Computed values

decomposition of adsorbed Mo(CO)5 to adsorbed Mo(CO)4 and adsorbed CO on the Mo(110) surface by harmonic transition-state theory on optB88-vdW//rev-vdW-DF2 (remark: the same calculation in rev-vdW-DF2 missed its lab check on barriers; the barrier may be too low, as DFT didn't follow the whole path) → log10 of the forward rate constant in s⁻¹ (200 °C) 10.5, log10 of the forward rate constant in s⁻¹ (300 °C) 10.9, log10 of the forward rate constant in s⁻¹ (400 °C) 11.2, log10 of the backward rate constant in s⁻¹ (300 °C, per site at unit coverages) 7.0
the reaction CH3CHCHCH2* → CH2CHCHCH2* + H* on Ru(10-11) by harmonic transition-state theory on RPBE//rev-vdW-DF2 → log10 of the forward rate constant in s⁻¹ (200 °C) 9.3, log10 of the forward rate constant in s⁻¹ (300 °C) 9.9, log10 of the forward rate constant in s⁻¹ (400 °C) 10.4, log10 of the backward rate constant in s⁻¹ (300 °C, per site at unit coverages) 6.9